compound; space group; case; theory; volume [Å³/atom]
SiN2; Pa-3; +1.2% equibiaxial strain in (001); r2SCAN meta-GGA; 7.4
Zr2TiPtSe8; P2/m; under 2 GPa; r2SCAN+D3(BJ); 22.4
MoTa2Nb4; C2/m; -; PET-OMat-S (machine-learned potential); 17.9
CdZnTe2; Pna2_1; under uniaxial strain of -3.6% in the [001] direction; DFT (PBEsol); 30.1
Y4PdAu2Zn; R-3m; under uniaxial strain of -1% in the [11-20] direction; PET-OMat-S (machine-learned potential); 22.8
Sc3Hf2TaIr6; Cmmm; -; optB88-vdW; 17.0
Al5InP2As4; P3m1; -; r2SCAN meta-GGA; 22.9
B2 CoSi; -; under uniaxial strain of +1% in the [111] direction; PET-OMat-S (machine-learned potential); 10.8
Sc4LiAg3; P4/mmm; -; r2SCAN meta-GGA; 20.2
Hf3ZrC2Te2; P3m1; -; DFT (PBEsol); 17.2
Sr2YBiO2Te3; Cm; +2.4% equibiaxial strain in (001); HSE06 hybrid DFT; 29.0
Ti2NbTe4; C2/m; +2.25% equibiaxial strain in (001); PET-OMat-S (machine-learned potential); 25.3